At the r2SCAN meta-GGA level, YCuSi (space group I41md) shows a width of hyperbolic range of 0.00 eV and a mean interband ε2 from 800 to 2500 nm of 28.

According to r2SCAN meta-GGA, tetragonal Sr3ScIn12 (space group P4/mmm, no. 123) has a width of hyperbolic range of 0.00 eV and a mean interband ε2 from 800 to 2500 nm of 58.

According to r2SCAN meta-GGA, tetragonal Sc4MnPt5 (space group P4/mmm, no. 123) has a width of hyperbolic range of 0.00 eV and a mean interband ε2 from 800 to 2500 nm of 22.

According to r2SCAN meta-GGA, hexagonal HoTc2 (space group P6_3/mmc, no. 194) has a width of hyperbolic range of 0.00 eV and a mean interband ε2 from 800 to 2500 nm of 66.

According to r2SCAN meta-GGA, Ca3Pd8Sb (space group R3m) has a width of hyperbolic range of 0.00 eV and a mean interband ε2 from 800 to 2500 nm of 36.

At the r2SCAN meta-GGA level, tetragonal Y2IrAu3Ga4 (space group P-4m2, no. 115) shows a width of hyperbolic range of 0.00 eV and a mean interband ε2 from 800 to 2500 nm of 32.

According to r2SCAN meta-GGA, monoclinic CaAgIn3 (space group P2_1/m, no. 11) has a width of hyperbolic range of 0.00 eV and a mean interband ε2 from 800 to 2500 nm of 43.

At the r2SCAN meta-GGA level, orthorhombic BaPd2Zn (space group Pmmn, no. 59) shows a width of hyperbolic range of 0.30 eV and a mean interband ε2 from 800 to 2500 nm of 23.

At the r2SCAN meta-GGA level, tetragonal La2IrPdAs2O2 (space group P-4m2, no. 115) shows a width of hyperbolic range of 0.76 eV and a mean interband ε2 from 800 to 2500 nm of 8.2.

At the r2SCAN meta-GGA level, rhombohedral SrNi2Cu (space group R3m, no. 160) shows a width of hyperbolic range of 0.00 eV and a mean interband ε2 from 800 to 2500 nm of 18.

At the r2SCAN meta-GGA level, orthorhombic Y2AuIn (space group Amm2, no. 38) shows a width of hyperbolic range of 0.26 eV and a mean interband ε2 from 800 to 2500 nm of 31.

At the r2SCAN meta-GGA level, rhombohedral Ba4Ag3 (space group R-3m, no. 166) shows a width of hyperbolic range of 0.00 eV and a mean interband ε2 from 800 to 2500 nm of 24.

At the r2SCAN meta-GGA level, orthorhombic Ba2Ni3As4 (space group Fmmm, no. 69) shows a width of hyperbolic range of 0.41 eV and a mean interband ε2 from 800 to 2500 nm of 3.8.

According to r2SCAN+rVV10, tetragonal ThGeTe (space group I4/mmm, no. 139) has a width of hyperbolic range of 0.64 eV and a mean interband ε2 from 800 to 2500 nm of 4.8.

At the r2SCAN meta-GGA level, tetragonal Sr2Pt3Zn4In (space group P-4m2, no. 115) shows a width of hyperbolic range of 0.00 eV and a mean interband ε2 from 800 to 2500 nm of 41.

At the r2SCAN meta-GGA level, rhombohedral Lu3Pt4 (space group R-3, no. 148) shows a width of hyperbolic range of 0.00 eV and a mean interband ε2 from 800 to 2500 nm of 48.

At the r2SCAN meta-GGA level, monoclinic La2Au2Zn (space group C2/m, no. 12) shows a width of hyperbolic range of 0.00 eV and a mean interband ε2 from 800 to 2500 nm of 50.

According to r2SCAN meta-GGA, ScNi2B4 (space group Immm) has a width of hyperbolic range of 0.00 eV and a mean interband ε2 from 800 to 2500 nm of 23.

According to r2SCAN meta-GGA, PtInSb (space group P4/nmm) has a width of hyperbolic range of 0.00 eV and a mean interband ε2 from 800 to 2500 nm of 26.

According to r2SCAN meta-GGA, orthorhombic NbPdZn (space group Cmcm, no. 63) has a width of hyperbolic range of 0.00 eV and a mean interband ε2 from 800 to 2500 nm of 46.

At the r2SCAN meta-GGA level, tetragonal Y5Rh4Au (space group P4/mmm, no. 123) shows a width of hyperbolic range of 0.00 eV and a mean interband ε2 from 800 to 2500 nm of 33.

At the r2SCAN meta-GGA level, tetragonal Sr2MgGa (space group P4/mmm, no. 123) shows a width of hyperbolic range of 0.00 eV and a mean interband ε2 from 800 to 2500 nm of 32.

At the r2SCAN meta-GGA level, YAu4Zn2Al (space group R-3m) shows a width of hyperbolic range of 0.00 eV and a mean interband ε2 from 800 to 2500 nm of 47.

At the r2SCAN meta-GGA level, Pd7SnBi2As2 (space group I4/mmm) shows a width of hyperbolic range of 0.04 eV and a mean interband ε2 from 800 to 2500 nm of 47.